Calculated properties

formula	symmetry	case	experiment	functional	remark	result
hexagonal ScY	No. 187	+1.2% biaxial strain in the (0001) plane	-	PET-MAD-S 1.6 (machine-learned potential)	without LO-TO splitting	highest-frequency Γ mode without LO–TO splitting 168 cm⁻¹
hexagonal ScBe₅	No. 191	-0.5% biaxial strain in the (0001) plane	-	DFT (LDA)	-	computed VBM–CBM gap 0.00 eV
KAu3S2	C2/m	+2.25% uniaxial strain along [001]	-	DFT (PBE)	-	strain energy E_s 0.375 meV/atom; uniaxial stress σ (positive in tension) 0.225 GPa
cubic SrHfO3	Pm-3m	-	-	DFT (PBEsol)	-	wavenumber of the lowest-lying optical phonon at the Brillouin zone centre (negative if imaginary) -33.84 cm⁻¹; direction-averaged optical dielectric constant 4.432; n_avg (long-wavelength limit, mean over directions) 2.105; optical birefringence (extraordinary minus ordinary) 0.000
rock salt caesium chloride	-	-	refractive index = 1.534 (rock-salt, at 589 nm, high-temperature phase); CsCl (phase not stated): electronic permittivity = 2.6 (square of refractive index, labelled sodium D line)	PBE+D3(BJ)	-	direction-averaged optical dielectric constant 2.421; n_avg (long-wavelength limit, mean over directions) 1.556; optical birefringence (extraordinary minus ordinary) 0.000
rhombohedral MoHfCSi	No. 160	on the lattice of TiMoCSi	-	DFT (r2SCAN)	-	computed VBM–CBM gap 0.00 eV
TaNbCN	P3m1	+2.4% biaxial strain in the (0001) plane	-	r2SCAN+rVV10	-	N(E) within ~0.2 eV of E_F 0.590 states/eV per atom
monoclinic Ga₄As₃Sb	No. 8	+1.5% biaxial strain in the (001) plane	-	PET-OMat-S (machine-learned potential)	-	strain energy E_s 3.700 meV/atom; avg. in-plane stress (+ = tension) 1.525 GPa